Nb$_{2}$Zr$_{3}$CN$_{4}$ [Cm, #8], hafnium substituting for niobium (HfNb) (next to 3 C and 3 N), 1 of 6 replaced by HSE12s → density of states N(E) averaged over approximately E$_{F}$ ± 0.4 eV 0.298 states/eV per atom
NiMg$_{2}$Si [P6$_{3}$/mmc, #194], (10$\bar{1}$0) surface plane, film 3.5 angstroms in thickness by DFT-PBEsol → WF 2.74 eV
ZnLiRbO$_{2}$ [I$\bar{4}$m2, #119], (100) surface plane, film 7.0 angstroms in thickness by DFT (LDA) → ionization potential (IP) 4.45 eV
Al$_{12}$Cr [Im$\bar{3}$, #204], (001) surface plane, film 7.5 angstroms in thickness by rMS-RPBEl (remark: doubtful) → spin polarization near the Fermi level 12.52 %
Ag5BiTe6 [C2/m], (010) surface, 6.2 Å film by DFT-r2SCAN → computed energy band gap 0.00 eV
Nb$_{3}$B$_{2}$ [P4/mbm, #127], (101) surface plane, film 7.2 angstroms in thickness by DFT-HSE06 → computed energy band gap 0.00 eV [lab value: bulk Nb3B2 (P4/mbm): band gap 0 eV (metallic, no gap)]
RhSrKH$_{6}$ [F$\bar{4}$3m, #216], (110) surface plane, film 5.4 angstroms in thickness by DFT-r2SCAN → electron affinity 1.24 eV
RuTa$_{4}$ [I4/m, #87], (100) surface plane, film 10.8 angstroms in thickness by r2SCAN+D3(BJ) → WF 3.83 eV
aluminum tetraoxycarbide [Cmc2$_{1}$, #36], (110) surface plane, film 9.6 angstroms in thickness by MACE-MPA-0+D3(BJ) (machine-learned potential) → γ$_{surf}$ 2.19 J/m^2
AuCa$_{2}$Sr [P4mm, #99], (110) surface plane, film 8.0 angstroms in thickness by PET-MAD-S 1.6 (machine-learned potential) → γ$_{surf}$ 0.54 J/m^2
MoW$_{2}$Ta [Immm, #71], neutral antisite tungsten on the tantalum sublattice (WTa), periodic cell with 36 atoms by DFT-r2SCAN → density of states N(E) averaged over approximately E$_{F}$ ± 0.4 eV 0.402 states/eV per atom
BaLi$_{2}$SiTe$_{4}$ [I$\bar{4}$2m, #121], (100) surface plane, film 15.0 angstroms in thickness by DFT (LDA) (remark: doubtful: it includes the strain energy of another functional's geometry) → γ$_{surf}$ 0.41 J/m^2